Ba4 Mn3 O12 Sc1 (R-3m, rhombohedral)
functional: r²SCAN+U
mean on site force constant (Ba): 87 N/m
mean on site force constant (Mn): 393 N/m
mean on site force constant (Sc): 164 N/m
mean on site force constant (O): 166 N/m

Ba1 Sn3 Te4 (Cmmm, orthorhombic), conduction electrons
functional: HSE06 + spin-orbit coupling
highest power factor over relaxation time (300 K): 12 ×10¹⁰ W/(m K² s)
highest power factor over relaxation time (600 K): 44 ×10¹⁰ W/(m K² s)
highest power factor over relaxation time (900 K): 90 ×10¹⁰ W/(m K² s)

As3 Ge1 In1 Zn1 (Cm, monoclinic)
functional: r²SCAN + spin-orbit coupling
remark: The undoped crystal's own electrons and holes change the coefficient by 10 μV/K or more up to 10¹⁹ per cm³ at 300 K, up to 10¹⁹ at 600 K and up to 10²⁰ at 900 K, and the second set's often at heavier doping and lower temperature too. Those values, of which some even have their sign reversed, hang on the gap, and on giving electrons and holes the same relaxation time. r2SCAN usually makes a gap too narrow. HSE06 gives these bands a gap of 0.25 eV
undoped conductivity over relaxation time (third, 300 K): 0.21 ×10¹⁸ per Ω m s
undoped conductivity over relaxation time (third, 600 K): 0.80 ×10¹⁸ per Ω m s
undoped conductivity over relaxation time (third, 900 K): 1.7 ×10¹⁸ per Ω m s

Hf1 O7 Si2 Sn1 (C2, monoclinic), conduction electrons
functional: HSE06 + spin-orbit coupling
Seebeck coefficient at 600 K (doping 1e+18 per cm³): -625 μV/K
Seebeck coefficient at 600 K (doping 1e+19 per cm³): -427 μV/K
Seebeck coefficient at 600 K (doping 1e+20 per cm³): -235 μV/K
Seebeck coefficient at 600 K (doping 1e+21 per cm³): -83 μV/K

Lu1 O8 Rb1 S2 (P2/c, monoclinic)
functional: r²SCAN
strongest Raman line: 1004 cm-1
strongest Raman line percent of area: 26
strongest Raman line efficiency: 54 ×10⁻⁹ per cm per sr
total Raman efficiency: 200 ×10⁻⁹ per cm per sr
mean electronic permittivity: 2.57

zinc tin arsenide (ZnSnAs2) (R3m, rhombohedral), p-type conduction
functional: r²SCAN + spin-orbit coupling
remark: The undoped crystal's own electrons and holes change the coefficient by 10 μV/K or more up to 10¹⁹ per cm³ at 300 K, up to 10²⁰ at 600 K and up to 10²⁰ at 900 K, and the second set's often at heavier doping and lower temperature too. Those values, of which some even have their sign reversed, hang on the gap, and on giving electrons and holes the same relaxation time. r2SCAN usually makes a gap too narrow. HSE06 gives these bands a gap of 0.04 eV
Seebeck coefficient at 900 K (doping 1e+18 per cm³): -90 μV/K
Seebeck coefficient at 900 K (doping 1e+19 per cm³): -78 μV/K
Seebeck coefficient at 900 K (doping 1e+20 per cm³): 53 μV/K
Seebeck coefficient at 900 K (doping 1e+21 per cm³): 82 μV/K

Ca1 Ir1 O6 Sn1 (P-31c, trigonal), calculated at 300 K
functional: r²SCAN
lattice thermal conductivity: 7.3 W/(m K)
isotopically pure lattice thermal conductivity: 7.4 W/(m K)
lattice thermal conductivity in 100 nm grains: 4.9 W/(m K)
lattice thermal diffusivity: 3.1 mm²/s
isochoric heat capacity: 2.36 MJ/(m³ K)
heat capacity weighted anharmonic linewidth percent of frequency: 1.4

NaMgF3 (Pnma), holes
functional: HSE06 + spin-orbit coupling
remark: The holes are so heavy that they may hop rather than move in bands, which the calculation assumes
highest power factor over relaxation time (300 K): 16 ×10¹⁰ W/(m K² s)
highest power factor over relaxation time (600 K): 16 ×10¹⁰ W/(m K² s)
highest power factor over relaxation time (900 K): 16 ×10¹⁰ W/(m K² s)